Task: estimate the DFT (r2SCAN) result for ThRhSn (space group F-43m).
Answer: largest atomic magnetic moment 0.17 Bohr magnetons, magnetisation μ_0M 0.10 T, spin polarization ratio at the Fermi energy (absolute value) 45 % and lowest energy among non-FM spin configurations, referenced to FM 4 meV per magnetic atom